* OH-terminated GaN(0001) with H2O replacing OH on one in four of the top Ga atoms, surface O atom (bonded to 2 H and Ga; donating an H bond to Cl, donating an H bond to O; level with the adsorbate-free surface's top heavy atom) beside the adsorbed product of the step O-H* + HfCl4 → O-HfCl3* + HCl, surface coverage 0.95 nm⁻²: r2SCAN on r2SCAN+rVV10 geometries (remark: the slab has an unscreened polarization field; the surface is metastable, as it has a lower form; the product may have lower forms) initial-state Bader charge of O (no core hole) -1.31 e, Bader charge on O in the core-hole state, including the charge of the hole -0.85 e
* hydroxylated m-HfO2(-111) with terminal and bridging OH coverages of 2.3 and 2.3 nm⁻², O atom (in C9H24HfN3O3; bonded to H and O; donating an H bond to O) of the adsorbed product of the step O-Hf(NEtMe)3* + O3 → O-Hf(NEtMe)2(NMeCHMe-OOOH)* (earlier: Hf(NEtMe)4 binds at O-H and loses NEtMe as HNEtMe), surface coverage 0.76 nm⁻²: r2SCAN on r2SCAN+rVV10 geometries (remark: the product may have lower forms; less sure, as electrons probably drifted into a level that the hole pulls down) Bader charge on O in the core-hole state, including the charge of the hole -0.37 e, screening electrons gained by the adsorbate with the core hole (Bader count, which overstates charge transfer) 0.20
* (101) face of alpha-cristobalite SiO2 carrying 4.9 hydroxyls per square nanometre as single silanols, O atom (in AlCl3HHfO2; bonded to H and Al; accepting an H bond from O) of the adsorbed product of the step Al-O-H* + HfCl4 → Al-O-HfCl3* + HCl (earlier: AlMe3 monomer binds at O-H and loses Me as CH4, then H2O replaces the grafted group's Me with OH, releasing CH4 (twice)), surface coverage 0.61 nm⁻²: r2SCAN on r2SCAN+rVV10 geometries (remark: the product may have lower forms) initial-state Bader charge of O (no core hole) -1.44 e, Bader charge on O in the core-hole state, including the charge of the hole -0.80 e, screening electrons gained by the adsorbate with the core hole (Bader count, which overstates charge transfer) 0.11
* TiN(100) (clean surface), O atom (bonded to H and C, and to Ti of the surface; donating an H bond to N) of intact adsorbed iPrOH, surface coverage 0.86 nm⁻²: r2SCAN on r2SCAN+rVV10 geometries (remark: the hole is probably overscreened in this small cell) Bader charge on O in the core-hole state, including the charge of the hole -0.85 e, screening electrons gained by the adsorbate with the core hole (Bader count, which overstates charge transfer) 0.49
* MgO(100) (clean surface), O atom (bonded to Mo, and to Mg of the surface; O-Mo 1.72 Å, O-surface Mg 2.13 Å) of intact adsorbed MoO2Cl2, surface coverage 0.71 nm⁻²: r2SCAN on r2SCAN+rVV10 geometries (remark: a bond of the surface opens) initial-state Bader charge of O (no core hole) -0.93 e
* zinc-blende AlAs [F-43m], O on As's site, charge -1, atom: O with 3 Al at 1.84 to 1.98 Å, part of the defect: r2SCAN meta-GGA ground-state partial charge on oxygen from Bader analysis -1.75 e
* amorphous InGaZnO4 with 6.9 OH per nm², surface O atom (bonded to H and 2 Ga; 1.8 Å below the adsorbate-free surface's top heavy atom) beside reacted F2 (split into F (on Ga and Zn) and F (on Ga)), coverage 0.86 per nm²: r2SCAN on r2SCAN+rVV10 geometries (remark: one small patch, and a learned potential made the glass; the surface is metastable, as it has a lower form; other products may be lower) initial-state Bader charge of O (no core hole) -1.27 e, Bader charge on O in the core-hole state, including the charge of the hole -0.83 e
* alpha-Al2O3 [R-3c], interstitial N, charge -1: r2SCAN meta-GGA average Bader charge of 2 O atoms 2.6 Å from the defect center -1.68 e, average Bader charge of 2 O atoms 2.7 Å from the defect center -1.68 e, average Bader charge of 3 O atoms 2.9 Å from the defect center -1.67 e, Bader charge on a single Al atom at 2.9 Å from the defect centre 2.51 e, Bader charge on a single O atom at 3.1 Å from the defect centre -1.67 e, Bader charge on a single O atom at 3.3 Å from the defect centre -1.67 e
* Si(100)-(2×1) with one OH and one H coadsorbed on each dimer in a non-alternating arrangement along the row, O atom (in C5H8O2; bonded to H and C; accepting an H bond from O, donating an H bond to O) of reacted acetylacetone (enol) (inserted into a surface Si-Si bond), surface coverage 0.85 nm⁻²: r2SCAN on r2SCAN+rVV10 geometries (remark: other products may be lower) initial-state Bader charge of O (no core hole) -1.25 e, Bader charge on O in the core-hole state, including the charge of the hole -0.75 e, screening electrons gained by the adsorbate with the core hole (Bader count, which overstates charge transfer) 0.20
* rutile stannic oxide [No. 136], Bi-on-Sn substitution (Bi_Sn), charge -1, atom: O with 2 Sn at 2.00 to 2.01 Å and 1 Bi at 2.27 Å, 2.3 Å from the defect: r2SCAN meta-GGA ground-state partial charge on oxygen from Bader analysis -1.28 e, Bader charge difference Δq of O (defective minus pristine crystal) 0.01 e
* hydroxylated (010) surface of β-Ga2O3 with OH densities of 5.8 nm⁻² (terminal) and 5.8 nm⁻² (bridging), surface O atom (bonded to H and Ga; accepting 2 H bonds from O; 0.6 Å below the surface's top heavy atom; one of 2 alike): r2SCAN on r2SCAN+rVV10 geometries initial-state Bader charge of O (no core hole) -1.32 e, Bader charge on O in the core-hole state, including the charge of the hole -0.80 e
* c-indium sesquioxide, Be-on-In substitution (Be_In), net charge -1, at the In lattice position having 6 O atoms 2.13 to 2.23 Å away: r2SCAN meta-GGA Bader charge on a single O atom at 4.7 Å from the defect centre -1.29 e